Simulation summary

r2SCAN+SOC run on ordered TaMo1.5W0.5 (Cmmm) finished: DOS within ~0.4 eV of E_F = 0.499 states/eV per atom, excess enthalpy over a mechanical mixture of Cmmm Ta5W and Cmmm Mo5W = -156.1 meV atom⁻¹
hybrid DFT (HSE06) run on HfNbTa2Ge2 (Cmcm) finished: DOS within ~0.4 eV of E_F = 0.317 states/eV per atom
BEEF-vdW run on ZrMoS4 (Pmmn) finished: DOS within ~0.4 eV of E_F = 0.583 states/eV per atom
r2SCAN+rVV10 run on ordered SbSi0.75Ge0.25S (I-42m) finished: DOS within ~0.4 eV of E_F = 0.426 states/eV per atom